PBEsol+U run on tetragonal BeZn4S5 (100) surface (I-4m2), 7.4-Å-thick slab (remark: doubtful: it includes the strain energy of another functional's geometry) finished: E_surf = 0.58 J/m²